Calculated properties

the reaction HCN* → CH* + N* on Si-terminated tetragonal MoSi2(112) precovered with 16.9 Si per nm², 1.24 nm² cell
functional: r2SCAN+rVV10//rev-vdW-DF2
remark: the same calculation in rev-vdW-DF2 missed its lab check on clean surfaces' barriers; the layer has a lower arrangement that the search missed; the barrier may be too high, as the path starts above the reactants' lowest state; the surface itself rearranges; counts from the reactant's rearranged layer; the top may be too high, as its layer is in a higher form than the reactant's
apparent activation energy relative to the gas-phase reactant: -0.74 eV
transition-state destabilisation relative to the clean surface, both energies referenced to the gas (positive = less stable): -0.04 eV

the aqueous cleavage of the Si-O bond of Si(OH)3-OHf(OH)3 (a cluster model of a silicate of Hf) by H3PO4, 3 further explicit waters, etchant at 1 mol/L, associative path
functional: ωB97M-V/C-PCM//B3LYP-D4
remark: this method missed its lab check; the metal has fewer neighbors than in many solids, so may react far more easily than its film; the metal may hold too few waters; forms with a further bridge, which can be much lower, were left out
activation free energy at 25 °C (largest rise from the reactants or any earlier minimum): 57.3 kJ mol⁻¹
log10 of the Eyring rate constant per bond (s⁻¹) at 25 °C and 1 M etchant: 2.8

Ga2O3 in the amorphous phase, Ga atom (bonded to 4 O; 2.43 Å from the defect) at an O vacancy holding two H (charge +2; as one H on metal and a hydroxyl; the missing O was bonded to 3 Ga; nearest metals Ga at 1.8 Å, Ga at 1.9 Å, Ga at 2.4 Å, Ga at 3.1 Å and Ga at 3.5 Å)
functional: r2SCAN meta-GGA
remark: such values missed their lab check; a learned potential made the glass
gallium-71 quadrupolar coupling C_Q: -13.1 MHz
asymmetry parameter of the nuclear quadrupole interaction: 0.74

underdense amorphous InGaZnO4 of density 5.24 g/cm³, Zn atom (bonded to 3 O; 3.66 Å from the defect) at interstitial H (charge -1; as H on metal; nearest metals In at 1.7 Å, Ga at 3.1 Å, Ga at 3.5 Å, Zn at 3.7 Å and Ga at 3.7 Å)
functional: r2SCAN meta-GGA
remark: not checked against measurements; a learned potential made the glass; usually not the lowest form at this charge; without the cell's charged background, about 0.2 eV higher per unit of positive charge; with the core hole its sign may differ
initial-state chemical shift of the Zn 1s binding energy from its mean in the defect-free film: 0.70 eV
Zn 1s BE shift (initial state only, same atom, defective minus pristine): -0.10 eV

gas-phase dissociative ionization e⁻ + C5F12 → n-C4F9⁺ + CF3 + 2 e⁻, parent molecule: perfluoropentane
functional: B2GP-PLYP-D3(BJ)//ωB97X-D3(BJ)
remark: this method's mean absolute error is over its lab check's limit
thermodynamic threshold energy at 0 K: 12.74 eV

Cl2 on Si(111) whose top Si atoms each carry one H, coverage 0.87 per nm², reacted: split into 2 × Cl (on Si), 1 Cl-Cl bond opened
functional: RPBE-D3//r2SCAN+rVV10
remark: not checked against measurements; other products may be lower
reactive adsorption energy E_ads vs. gas-phase adsorbate (more negative = stronger binding): -2.25 eV

In-Ga-Zn oxide (amorphous, 4:2:3 metal atomic ratio), O atom (bonded to 3 In at 2.08 to 2.09 Å), pristine, quenched model 3
functional: LAK on r2SCAN geometries
remark: such values missed their lab check; a learned potential made the glass
electric quadrupole coupling constant C_Q of the O-17 nucleus: 3.68 MHz

gas-phase reaction IrF6 + H2 → IrHF5 + HF
functional: ωB97M-V//PBE0-D3(BJ)
remark: not checked against measurements
ΔH_rxn at 298 K: -25.4 kJ mol⁻¹
free energy change ΔG for the reaction at 298 K, 1 bar: -41 kJ mol⁻¹
free energy change ΔG for the reaction at 500 K, 1 bar: -51 kJ mol⁻¹
free energy change ΔG for the reaction at 700 K, 1 bar: -59 kJ mol⁻¹

gaseous ZrS, name: zirconium monosulfide
functional: CCSD(T)//ωB97X-D3(BJ)
remark: not checked against measurements; a ground state's spin is unsure
adiabatic IP: 6.94 eV
vertical electron affinity EA_v: 1.41 eV
adiabatic electron affinity (EA_a): 1.52 eV

HF adsorbed on hydroxylated monoclinic ZrO2(001), with 7.5 bridging OH per nm², coverage 0.93 per nm², reacted: split into F (on Zr) and H (on O), 1 F-H bond opened
functional: RPBE-D3//r2SCAN+rVV10
remark: not checked against measurements; other products may be lower
reactive adsorption energy E_ads vs. gas-phase adsorbate (more negative = stronger binding): -1.17 eV

bare RuAl(110), B atom (in BCl2; bonded to 2 Cl, and to 2 Ru of the surface) of reacted BCl3 (split into BCl2 (on Ru) and Cl (on Al and Ru)), coverage 1.00 per nm²
functional: r2SCAN ΔSCF on r2SCAN+rVV10 geometries
remark: not checked against measurements; other products may be lower
B 1s chemical shift from boron bonded to 3 Cl in the free BCl3 molecule, vacuum-referenced by adding the adsorbate-free surface's work function: -4.66 eV
B 1s binding-energy shift excluding final-state relaxation, with the pre-adsorption surface work function added (reference: B bonded to 3 Cl in gas-phase BCl3): -1.12 eV
core-hole relaxation component of the boron 1s binding energy shift relative to B bonded to 3 Cl in an isolated BCl3 molecule, vacuum-aligned by adding the work function of the adsorbate-free slab: -3.54 eV

F_O defect in a-In-Ga-Zn-O with a cation ratio of In:Ga:Zn = 1:4:1, oxygen position formerly bound to gallium (1.82 Å), zinc (1.96 Å) and indium (2.08 Å)
functional: HSE06 (relaxed in HSE06)
remark: a learned potential made the glass; not checked against measurements; one site in one model
reaction energy for filling the oxygen vacancy with ½F2 (charge state 0 → +1, Fermi level at the CBM, negative if favorable): -3.69 eV
reaction energy for filling the oxygen vacancy with ½F2 (charge state +2 → +1, Fermi level at the CBM, negative if favorable): -5.46 eV

Pca2₁ HfO2 with Y on 3.12% and Ta on 3.12% of the cation sites, stress-free, one Hf30YTaO64 SQS, monodomain, 1 = long axis, 3 = polarization direction with fluorite as the nonpolar reference
functional: r2SCAN+rVV10
remark: not checked against measurements
piezoelectric strain coefficient d33: -2.1 pm/V
piezoelectric strain coefficient d31: -2.8 pm/V
piezoelectric strain coefficient d32: -1.8 pm/V
piezoelectric strain coefficient d15: -2.4 pm/V
piezoelectric strain coefficient d24: 6.7 pm/V
d33,f (clamped film, along c): -3.56 pm/V

gas-phase dissociation As(NMe2)⁻ → As + NMe2⁻
functional: ωB97M-V//ωB97X-D3(BJ)
remark: not checked against measurements
D(0 K): 2.58 eV

acidic Si–O hydrolysis (cluster: Si(OSiH3)2(OH)-OSiH3, model for: SiO2, etchant: aq. H3O⁺), 1 M etchant, 3 more waters treated explicitly, associative channel
functional: PBE0-D3(BJ)/SMD//B3LYP-D4
remark: this method missed its lab check; probably too high, as the hydronium must stay beside the bond
activation free energy at 25 °C (largest rise from the reactants or any earlier minimum): 90.5 kJ mol⁻¹
log10 of the Eyring rate constant per bond (s⁻¹) at 25 °C and 1 M etchant: -3.1

WC (P-6m2), dissolved Si, rich limits set by the pure elements or spontaneous vacancies, ignoring other compounds
functional: r2SCAN meta-GGA
remark: not checked against measurements
equilibrium interstitial diffusion activation energy Q in the W-rich limit, measured from its lowest-energy site: 5.30 eV
equilibrium interstitial diffusion activation energy Q in the C-rich limit, measured from its lowest-energy site: 4.84 eV